cubic MgZrRhZn [F-43m], neutral Rh-on-Zr antisite (Rh_Zr), vs. pure elements, 32 atoms/cell by PBEsol => defect formation energy 0.65 eV
Cd4Hg3S6Se [R3m], neutral Cd vacancy (site 2 of 4), 42-atom cell, from the pure elements by PBEsol => defect formation energy 3.84 eV
tetragonal NbCoAl5 [P4/mmm], neutral Al vacancy (V_Al) (11-fold site), vs. pure elements, 28 atoms/cell by PBEsol (remark: doubtful) => defect formation energy 1.70 eV
Mg3LaRh8 [Cm], neutral Mg-on-Rh antisite (site 2 of 4), 36-atom cell, from the pure elements by HSE06 (remark: doubtful: it includes the strain energy of another functional's geometry) => defect formation energy -0.21 eV
monoclinic magnesium pyrovanadate [C2/m], neutral O vacancy (Vac_O) (4-fold site), vs. pure elements, 33 atoms/cell by LAK (remark: doubtful: it includes the strain energy of another functional's geometry) => defect formation energy 4.31 eV
tetragonal MnFe2ZnN [P4/mmm], neutral N vacancy (V_N), vs. pure elements, 30 atoms/cell by r²SCAN => defect formation energy 1.20 eV
Ti6TaCo5 [Immm], neutral Ti vacancy (next to 7 Co, 1 Ta and 6 Ti), 24-atom cell, from the pure elements by PBEsol => defect formation energy 2.87 eV
Ba2AgGa4Ge3 [P-4m2], neutral Ba vacancy, 30-atom cell, from the pure elements by HSE06 (remark: doubtful: it includes the strain energy of another functional's geometry) => defect formation energy 2.79 eV
tetragonal Nb5Mn [P4/mmm], neutral Mn vacancy (V_Mn), 24-site supercell, μ_Nb at the Nb-rich limit by r²SCAN => defect formation energy 2.31 eV
tetragonal Ru2PtGa3 [P4/mmm], neutral Ga-on-Ru antisite (Ga_Ru), vs. pure elements, 24 atoms/cell by PET-OMAD-S (machine-learned potential) => defect formation energy 1.12 eV
trigonal Sr3Cu2Zn2As4 [P-3m1], neutral Cu-on-As antisite (Cu_As) (3-fold site), vs. pure elements, 33 atoms/cell by r2SCAN+rVV10+SOC (remark: doubtful: it includes the strain energy of another functional's geometry) => defect formation energy 3.84 eV
monoclinic iodine [P2/c], neutral vacancy (V_I) (site 1 of 2), vs. pure elements, 32 atoms/cell by r2SCAN+D3(BJ) (remark: doubtful: it includes the strain energy of another functional's geometry) => defect formation energy 0.69 eV
MnIr4Ga3 [I4/mmm], neutral Mn vacancy, 32-atom cell, from the pure elements by r²SCAN (remark: doubtful) => defect formation energy 1.96 eV
monoclinic Hg6ZnSe3Te4 [Cm], neutral Se-on-Te antisite (Se_Te) (site 2 of 4), vs. pure elements, 42 atoms/cell by LDA (remark: doubtful: it includes the strain energy of another functional's geometry) => defect formation energy -0.01 eV
tetragonal SrRh4Si3 [P4/mmm], neutral Si-on-Rh antisite (Si_Rh), vs. pure elements, 32 atoms/cell by PBEsol => defect formation energy 1.25 eV
Pb7STe6 [P-1], neutral Pb-on-Te antisite (site 2 of 3), 28-atom cell, from the pure elements by PBEsol => defect formation energy 2.14 eV
tetragonal La2Ir3AgGa4 [P-4m2], neutral Ga vacancy (V_Ga) (site 3 of 3), vs. pure elements, 30 atoms/cell by PBEsol => defect formation energy 1.84 eV
triclinic CdHg6Te7 [P1], neutral native Hg interstitial (Hg_i), vs. pure elements, 28 atoms/cell by AM05 (remark: doubtful: it includes the strain energy of another functional's geometry) => defect formation energy 1.53 eV
tetragonal LaRu2GeP [I4mm], neutral Ge-on-Ru antisite (Ge_Ru), vs. pure elements, 25 atoms/cell by r²SCAN => defect formation energy 2.99 eV
LaAuSi [P63/mmc], neutral La interstitial, 24-atom cell, from the pure elements by PET-OMAD-S (machine-learned potential) => defect formation energy 1.22 eV
tetragonal La2Au4Ga3Sb [P-4m2], neutral Ga-on-La antisite (Ga_La), vs. pure elements, 30 atoms/cell by vdW-DF2 (remark: doubtful: it includes the strain energy of another functional's geometry) => defect formation energy 3.09 eV
tetragonal NbW3Si8 [P4/mmm], neutral Si vacancy (V_Si) (site 2 of 4), vs. pure elements, 48 atoms/cell by r²SCAN => defect formation energy 2.78 eV
hexagonal Lu5Ge3C [P63/mcm], neutral C vacancy (V_C), vs. pure elements, 36 atoms/cell by r²SCAN => defect formation energy -0.43 eV
hexagonal Ta4B3Sn [P63/mmc], neutral B vacancy (V_B) (site 1 of 2), vs. pure elements, 48 atoms/cell by PET-OMat-S (machine-learned potential) => defect formation energy 1.49 eV
monoclinic Y3Ru3Zn8 [C2/m], neutral native Ru interstitial (Ru_i), vs. pure elements, 28 atoms/cell by HSE06 (remark: doubtful: it includes the strain energy of another functional's geometry) => defect formation energy 0.92 eV
FrAsH [C2/m], neutral Fr vacancy, 36-atom cell, from the pure elements by r²SCAN => defect formation energy 1.64 eV
tetragonal RuCo3CuAl3 [P4mm], neutral Al vacancy (V_Al) (next to 5 Al, 5 Co and 4 Ru), vs. pure elements, 32 atoms/cell by MACE-MPA-0 (machine-learned potential) => defect formation energy 3.03 eV
tetragonal Ta3IrRh2 [P4/mmm], neutral Ta vacancy (V_Ta) (next to 8 Rh and 4 Ta), vs. pure elements, 24 atoms/cell by r²SCAN => defect formation energy 2.09 eV
La2Pt3Zn4In [P-4m2], neutral Pt-on-Zn antisite (site 2 of 3), 30-atom cell, from the pure elements by PET-MAD-S 1.6 (machine-learned potential) => defect formation energy 0.10 eV
tetragonal Ba2Au3Sn4Ge [P-4m2], neutral Ge-on-Sn antisite (Ge_Sn) (site 1 of 3), vs. pure elements, 30 atoms/cell by BEEF-vdW (remark: doubtful: it includes the strain energy of another functional's geometry) => defect formation energy 0.20 eV
tetragonal CaBi2O6 [P42/mnm], neutral H interstitial defect (H_i), vs. pure elements, 36 atoms/cell by r2SCAN+rVV10 (remark: doubtful: it includes the strain energy of another functional's geometry) => defect formation energy -1.61 eV
tetragonal Sc3Zn2Ga [P4/mmm], neutral H interstitial defect (H_i), vs. pure elements, 24 atoms/cell by r2SCAN+D3(BJ)+SOC (remark: doubtful: it includes the strain energy of another functional's geometry) => defect formation energy -0.28 eV